DFT results

## aqueous cleavage of the Si-Ge bond of SiH-Ge at a corner of a ten-atom cage cut from silicon and capped with H, as on a (111) face, with Si elsewhere (a cluster model of SiGe) by water, associative pathway in pure water, 3 extra explicit H2O
ωB97M-V/SMD//B3LYP-D4 results
remark: this method missed its lab check; no saddle was found, so a constrained structure stands in for it
E_el(TS2, Si–Ge cleavage) − E_el(separated reactants): 78.7 kJ mol⁻¹

## the aqueous cleavage of the Si-Ge bond of SiH3-GeH3 (a cluster model of SiGe) by HF2⁻ with NH4⁺, 3 further explicit waters, etchant at 1 mol/L, its parts already together, associative path
ωB97M-V/SMD//B3LYP-D4 results
remark: this method missed its lab check; no saddle was found, so a constrained structure stands in for it
E_el(TS2, Si–Ge cleavage) − E_el(separated reactants): 37.1 kJ mol⁻¹

## Sn–O bond cleavage in Sn(CH3)2(OH)-OSn(OH)2CH3 (tin-oxo photoresist cluster model) by H3PO4 in aqueous solution, microsolvated by 3 extra waters, 1 mol/L etchant, metal binds the entering ligand first
ωB97M-V/SMD//B3LYP-D4 results
remark: this method missed its lab check; no saddle was found, so a constrained structure stands in for it; includes the metal's uptake of water; the metal may hold too few waters; forms with a further bridge, which can be much lower, were left out
E_el(TS2, Sn–O cleavage) − E_el(separated reactants): -96.7 kJ mol⁻¹

## the aqueous cleavage of the W-O bond of WO2(OH)-OWO2OH (a cluster model of WO3) by F⁻, 3 further explicit waters, etchant at 1 mol/L, a path on which the metal first binds the new group
ωB97M-V/SMD//B3LYP-D4 results
remark: this method missed its lab check; no saddle was found, so a constrained structure stands in for it; includes the metal's uptake of water; the metal may hold too few waters; forms with a further bridge, which can be much lower, were left out
E_el(TS2, W–O cleavage) − E_el(separated reactants): -129.6 kJ mol⁻¹